DFT results

- Cu6SnWSe8 [F-43m]: r2SCAN shifted to the HSE06 gap 589 nm absorption coefficient due to k-conserving transitions 11 per μm, ideal PCE at 0.5 μm absorber thickness (direct transitions only) 31.3 %
- Tb3Au3Sb4 [I-43d]: r2SCAN shifted to the HSE06 gap 589 nm absorption coefficient due to k-conserving transitions 79 per μm, ideal PCE at 0.5 μm absorber thickness (direct transitions only) 23.2 %
- AmNaFr₂Br₆ [Fm3̄m]: r2SCAN+rVV10 shifted to the HSE06 gap 589 nm absorption coefficient due to k-conserving transitions 0.00 per μm, ideal PCE at 0.5 μm absorber thickness (direct transitions only) 5.4 %
- spinel Sc₂FeS₄: r2SCAN shifted to the HSE06 gap 589 nm absorption coefficient due to k-conserving transitions 0.00 per μm, ideal PCE at 0.5 μm absorber thickness (direct transitions only) 8.3 %
- ordered InAs₀.₈₇₅P₀.₁₂₅ [F4̄3m]: r2SCAN+rVV10 shifted to the HSE06 gap 589 nm absorption coefficient due to k-conserving transitions 9.9 per μm, ideal PCE at 0.5 μm absorber thickness (direct transitions only) 15.3 %
- TcRb₂Br₆ [Fm3̄m]: r2SCAN+rVV10 shifted to the HSE06 gap 589 nm absorption coefficient due to k-conserving transitions 0.00 per μm, ideal PCE at 0.5 μm absorber thickness (direct transitions only) 6.1 %
- MnMg₆Se₈ [Fm3̄m]: r2SCAN shifted to the HSE06 gap 589 nm absorption coefficient due to k-conserving transitions 9.4 per μm, ideal PCE at 0.5 μm absorber thickness (direct transitions only) 15.2 %
- PtTiSi [F4̄3m]: r2SCAN shifted to the HSE06 gap 589 nm absorption coefficient due to k-conserving transitions 0.00 per μm, ideal PCE at 0.5 μm absorber thickness (direct transitions only) 5.4 %
- RbAg3HfS4 [P-43m]: r2SCAN+rVV10 shifted to the HSE06 gap 589 nm absorption coefficient due to k-conserving transitions 0.00 per μm, ideal PCE at 0.5 μm absorber thickness (direct transitions only) 2.1 %
- PuFr₂Br₆ [Fm3̄m]: r2SCAN+rVV10 shifted to the HSE06 gap 589 nm absorption coefficient due to k-conserving transitions 0.00 per μm, ideal PCE at 0.5 μm absorber thickness (direct transitions only) 7.5 %
- zinc-blende CdTe [F-43m]: r2SCAN+rVV10 shifted to the HSE06 gap 589 nm absorption coefficient due to k-conserving transitions 4.9 per μm, ideal PCE at 0.5 μm absorber thickness (direct transitions only) 29.1 %
- RhCaSr₂O₆ [Fm3̄m]: r2SCAN shifted to the HSE06 gap 589 nm absorption coefficient due to k-conserving transitions 51 per μm, ideal PCE at 0.5 μm absorber thickness (direct transitions only) 18.2 %